First-principles data

Task: estimate the ωB97M-V//r2SCAN+rVV10 result for the reaction O-[C4H12NSi]* + Ta(NMe2)5 → O-Ta(NMe2)4* + [C4H12NSi]NMe2 (Ta(NMe2)5 = pentakis(dimethylamido)tantalum) at a full inhibitor layer of bis(dimethylamino)dimethylsilane (bound by SiMe2(NMe2)2 + H* → SiC4H12N* + C2H7N; 0.7 per nm²) on methylated amorphous SiO2 (a model of SiOCH), with 2.8 Si-CH3 and 1.4 OH per nm² (1.45 nm² cell) (remark: not checked against measurements; a higher saddle may lie on the way; from a constrained structure, not a true saddle; one patch of a glass that a learned potential made; the slab may have a lower form).
Answer: transition-state energy relative to the separated reactants 2.16 eV and activation energy Ea referenced to the adsorbed state 3.01 eV

Task: estimate the optB88-vdW//r2SCAN+rVV10 result for the reaction O-H* + MoCl5 → O-MoCl4* + HCl at a full inhibitor layer of butanethiol (bound by BuSH + OH* → C4H9S* + H2O; 2.7 per nm²), less one molecule per cell, on amorphous TiO2 surface with an OH density of 4.1 nm⁻² (lateral cell area: 1.46 nm²) (remark: not checked against measurements; from a constrained structure, not a true saddle; one patch of a glass that a learned potential made; the true top may be higher).
Answer: transition-state energy relative to the separated reactants -0.46 eV, activation energy Ea referenced to the adsorbed state 1.36 eV and transition-state destabilization by the inhibitor (positive if raised), inhibited minus uninhibited surface at their respective best sites 0.44 eV

Task: estimate the ωB97M-V//r2SCAN+rVV10 result for the reaction butanal → C4H7O* + H* (as an enolate) on amorphous Al2O3 with 7.2 OH per nm² (1.11 nm² cell) (remark: r2SCAN+rVV10 missed its lab check on barriers; one patch of a glass that a learned potential made; the slab has a lower form).
Answer: transition-state energy relative to the separated reactants -0.05 eV

Task: estimate the optB88-vdW//r2SCAN+rVV10 result for the reaction [C2H3O2]* + Mo(cht)(CO)3 → [C2H3O2]Mo(cht)(CO)2* + CO (Mo(cht)(CO)3 = tricarbonyl(cycloheptatriene)molybdenum) at a full inhibitor layer of acetic acid (bound by AcOH + NH2* → C2H3O2* + NH3; 4.3 per nm²) on non-crystalline Si3N4 with 4.3 surface NH2 and 4.3 surface NH per square nanometer (lateral cell area: 1.16 nm²) (remark: not checked against measurements; an unconfirmed saddle; its edge-sharing tetrahedra may be unusually reactive; one patch of a glass that a learned potential made; the slab has a lower form).
Answer: transition-state energy relative to the separated reactants 0.76 eV and activation energy Ea referenced to the adsorbed state 1.83 eV

Q: What does rev-vdW-DF2//r2SCAN+rVV10 give for the reaction [CH3O]* + Ru(EtCp)2 → EtCp* + [CH3O]Ru(EtCp)* (Ru(EtCp)2 = bis(ethylcyclopentadienyl)ruthenium) at a full inhibitor layer of trimethoxy(phenyl)silane (bound by SiPh(OMe)3 → SiC8H11O2* + CH3O*; 1.1 per nm²), less one molecule per cell, on clean TiN(100) surface (lateral cell area: 1.78 nm²) (remark: not checked against measurements; an unconfirmed saddle; its electronic state is in doubt)?
A: The transition-state energy relative to the separated reactants is 1.74 eV and the activation energy Ea referenced to the adsorbed state is 2.82 eV.

Task: estimate the rev-vdW-DF2//r2SCAN+rVV10 result for the reaction N-H* + Mo(C6H6)2 → N-Mo(C6H6)(C6H6·H)* on AlN(0001), with NH2 on three in four of the top Al atoms and NH3 on the rest (1.00 nm² cell) (remark: r2SCAN+rVV10 missed its lab check on barriers; a lower path may exist; a structure isn't fully relaxed; the polar slab has an unscreened field).
Answer: transition-state energy relative to the separated reactants 2.89 eV

Q: What does rev-vdW-DF2//r2SCAN+rVV10 give for the reaction [C4H9S]* + Mo(CO)6 → [C4H9S]Mo(CO)5* + CO at a full inhibitor layer of butanethiol (bound by BuSH → C4H9S* + ½ H2; 5.9 per nm²) on clean Mo(110) (lateral cell area: 1.54 nm²) (remark: not checked against measurements; a structure isn't fully relaxed; from a constrained structure, not a true saddle)?
A: The transition-state energy relative to the separated reactants is 4.95 eV and the activation energy Ea referenced to the adsorbed state is 5.26 eV.

Task: estimate the optB88-vdW//r2SCAN+rVV10 result for the reaction [C2H3O2]* + Mo(CO)6 → [C2H3O2]Mo(CO)5* + CO at a full inhibitor layer of acetic acid (bound by AcOH → C2H3O2* + ½ H2; 7.4 per nm²) on clean W(110) (lateral cell area: 1.48 nm²) (remark: not checked against measurements).
Answer: transition-state energy relative to the separated reactants 0.84 eV, activation energy Ea referenced to the adsorbed state 1.32 eV, final-state energy with products adsorbed, relative to reactants at infinite separation 0.06 eV and reaction energy from the separated reactants to the separated products 0.25 eV

Task: estimate the r2SCAN+rVV10 result for the reaction SiH2(g) → SiH2* (addition to dangling bonds; the Si atom bridges the two sites) at neighbouring atoms of two dimers in one row (bare Si and bare Si) on clean silicon (001) surface with a 2×1 reconstruction (2.36 nm² slab cell) (remark: this method missed its lab check on barriers; a lower path may exist; a state with two lone dangling bonds may have a lower, spin-polarized form; a structure isn't fully relaxed).
Answer: transition-state energy relative to the separated reactants -2.57 eV

Task: estimate the r2SCAN+rVV10 result for the reaction [C6H13S]* + HfCp(NMe2)3 → NMe2* + [C6H13S]Hf(C5H5)(NMe2)2 (HfCp(NMe2)3 = (cyclopentadienyl)tris(dimethylamido)hafnium) at a full inhibitor layer of hexanethiol (bound by HexSH + OH* → C6H13S* + H2O; 4.2 per nm²) on amorphous HfO2 surface with an OH density of 6.7 nm⁻² (lateral cell area: 1.19 nm²) (remark: not checked against measurements; a higher saddle may lie on the way; from a constrained structure, not a true saddle; one patch of a glass that a learned potential made).
Answer: transition-state energy relative to the separated reactants 2.13 eV and activation energy Ea referenced to the adsorbed state 2.83 eV

Q: What does PBE0-D3(BJ) on r2SCAN+rVV10 geometries give for the reaction Si-O + NH3 → Si-NH2 + H-O of one molecule with one Si-O bond in amorphous organosilicate dielectric (SiCOH) averaging 0.67 methyl groups per silicon atom (simulated as Si27C18O45H54) (one bond selected for low ETS, r = 1.64 Å, θ(Si–O–Si) = 130°, nearest neighbors of attacked Si: 3 O and 1 C, of leaving O: 2 Si) (remark: barely checked against measurements; the glass is a bond-switching model; probably about 0.2 eV too low, to judge by coupled cluster on molecules)?
A: The E(TS) − E(free molecule) − E(empty glass) is 1.03 eV and the Ea (from the molecule's lowest state next to the bond) is 1.23 eV.

Task: estimate the HSE06-D3(BJ)//r2SCAN+rVV10 result for the reaction [C6H6N]* + Ru(tmm)(CO)3 → [C6H6N]Ru(tmm)(CO)2* + CO (Ru(tmm)(CO)3 = tricarbonyl(trimethylenemethane)ruthenium) at a full inhibitor layer of aniline (bound by aniline + OH* → C6H6N* + H2O; 2.3 per nm²) on hydroxylated monoclinic ZrO2(-111) facet bearing 4.5 bridging OH groups per square nanometer (lateral cell area: 1.33 nm²) (remark: not checked against measurements; an unconfirmed saddle).
Answer: transition-state energy relative to the separated reactants 1.07 eV and activation energy Ea referenced to the adsorbed state 1.96 eV